zinc blende Si0.5Ge0.5(110) slab, 9.9 Å slab, dangling bonds saturated with H; HSE06@PBE; ionization potential 4.91 eV
As3Sb3Se4Te5, sheet; vdW-DF-C09 (remark: doubtful); ionization potential 4.74 eV